Calculated properties

| formula | space group | theory | electron mean free path λ at 300 K (r2SCAN) [nm] |
|---|---|---|---|
| HfAu4 | I4/m | phonons alone in r2SCAN, at 300 K | 18.8 |
| ordered Na0.5Li0.5C6 | Immm | phonons alone in r2SCAN, at 300 K | 29.0 |
| ScNiC2 | P4/nmm | phonons alone in r2SCAN, at 300 K | 5.0 |
| ScTi3B6C | R3m | phonons alone in r2SCAN, at 300 K | 19.9 |
| Hf3Be2C4 | R-3m | phonons alone in r2SCAN, at 300 K | 21.5 |
| LiCuAl4 | I4/mmm | phonons alone in r2SCAN, at 300 K | 12.8 |
| ScHfN2 | P4/mmm | phonons alone in r2SCAN, at 300 K | 11.0 |
| AlB2-type magnesium diboride | - | phonons alone in r2SCAN, at 300 K | 18.4 |
| YZn3 | Pnma | phonons alone in r2SCAN, at 300 K | 5.4 |
| Lu2BC2 | I4/mmm | phonons alone in r2SCAN, at 300 K | 6.8 |
| KHg2 | Imma | phonons alone in r2SCAN, at 300 K | 3.7 |
| ScTiNbB6 | P6mm | phonons alone in r2SCAN, at 300 K | 26.8 |
| LuHf3Be4Ge3Si | P-6m2 | phonons alone in r2SCAN, at 300 K | 13.6 |
| V3MoN4 | P-6m2 | phonons alone in r2SCAN, at 300 K | 16.7 |
| NaCl-type hafnium carbide | - | phonons alone in r2SCAN, at 300 K | 24.8 |
| PdGaO2 | P6_3/mmc | phonons alone in r2SCAN, at 300 K | 43.2 |